At the HSE06 level, an O vacancy with 2 of its neighboring O swapped for 2 N, near the a-HfO2/a-In2O3 interface (0.6 Å into the a-In2O3 from interface 1) (remark: one site in one model; the glass itself may hold the carrier; the defect moves or rebonds away from this site; a nearby site is lower; a lower state of another sort isn't counted; includes a wider rearrangement of the stack; an unsure charge correction; this method missed its lab check) shows an ε(+4/+3) − E_VBM, a-In2O3 of 0.78 eV.